DFT results

With HISS, we obtain for a regular C-C bond near the interface of SiO2 on the polar faces of 4H-SiC (model 4) (1.1 Å into the 4H-SiC from interface 1, the Si face, (0001), of 4H-SiC against SiO2, at a site bonded to 1 C + 3 Si) (remark: one site in one model; shallow levels aren't counted; the defect moves or rebonds away from this site) a q(E_F = E_VBM), 4H-SiC of 2 e and a stable charge state for E_F at the 4H-SiC conduction band minimum of 0.00 e.